Simulation summary

Formula & Space group & Case & Functional & Result \\
\hline
ScCa2N2 & No. 164 & spin-orbit: if heavy & r2SCAN & ρ_ph(300 K) along the best-conducting direction (r2SCAN, SOC-corrected where applicable) 4.13 uOhm cm; resistivity along the most resistive direction divided by that along the least resistive (r²SCAN, any spin-orbit correction included) 102.83; phonon-limited resistivity at 77 K from the Ziman formula (r2SCAN, including any spin-orbit correction) 0.44 uOhm cm; temperature coefficient of the phonon-limited resistivity at room temperature (r2SCAN, with any spin-orbit correction) 0.435 % per K; electron transport relaxation time τ_tr at room temperature (Drude model, r2SCAN, incl. any SOC correction) 122.4 fs; unscreened plasma frequency (r2SCAN, spin-orbit corrected where applicable) 2.55 eV \\
Zn2Mo3O8 & P63mc & (10-10) surface & r2SCAN & surface energy 2.09 J/m2 \\